Calculated properties

- Sr₂SiSb₄ [I4̄2d]: r2SCAN meta-GGA ΔH_f -0.56 eV/atom
- TlPaO3 [Pm-3m]: r²SCANh ΔH_f -2.98 eV/atom